formula & space group & case & theory & remark & result \\
\hline
trigonal NiBa$_2$F$_6$ & P-3m1, #164 & (10-10) surface, 9.9 Å thick film & HSE12s & - & electron affinity χ 0.7 eV \\
orthorhombic Ga$_5$InP$_6$ & Pmm2, #25 & neutral phosphorus antisite on the gallium site (site 3 of 3), periodic cell with 24 atoms & TM & doubtful & cell spin magnetic moment 0.113 Bohr magnetons; largest local spin magnetic moment μ$_{spin}$ 0.012 Bohr magnetons \\